Q: What does MS2 give for antiperovskite Mn3InN (#221)?
A: The cell volume per atom is 12.8 Å³/atom.

Q: What does PBEsol give for Ca2Pt3Si (R-3m)?
A: The E_f is -1.01 eV per atom.